Calculated properties

At the r²SCAN level, Zr2Ti6CrMn6Fe9 (space group R-3m, rhombohedral) shows a net magnetic moment μ of 1.0 Bohr magnetons per atom.

According to r2SCAN+rVV10, Al3RhO6 (space group P21/c) has a net magnetic moment μ of 0.0 Bohr magnetons per atom.

According to r2SCAN+rVV10, AlHfF7 (space group P21/c, monoclinic) has a net magnetic moment μ of 0.0 Bohr magnetons per atom.

At the r2SCAN+rVV10 level, NiAs-type MnO shows a net magnetic moment μ of 0.0 Bohr magnetons per atom.

At the GGA-PBEsol level, HfCoPd2 (space group P4/mmm) shows a net magnetic moment μ of 0.2 Bohr magnetons per atom.

At the r2SCAN+U level, Fe2GaCrO6 (space group R3, rhombohedral) shows a net magnetic moment μ of 0.3 Bohr magnetons per atom.

According to r2SCAN+rVV10, Y2IrSe5 (space group Cm) has a net magnetic moment μ of 0.0 Bohr magnetons per atom.

At the r²SCAN level, Co4Pt (space group I4/m, tetragonal) shows a net magnetic moment μ of 1.6 Bohr magnetons per atom.

At the r2SCAN+rVV10 level, Sm5Th3Sb8 (space group R-3m, rhombohedral) (remark: 4f moments left out) shows a net magnetic moment μ of 0.0 Bohr magnetons per atom.

According to r²SCAN, TiTa2AgZnSn2Ge (space group Cm, monoclinic) (remark: the magnetic order is undecided) has a net magnetic moment μ of 0.0 Bohr magnetons per atom.

According to r2SCAN+rVV10, CuPdTe3 (space group R-3m) has a net magnetic moment μ of 0.0 Bohr magnetons per atom.

At the r²SCAN level, Si3BN5 (space group P-6, hexagonal) shows a net magnetic moment μ of 0.0 Bohr magnetons per atom.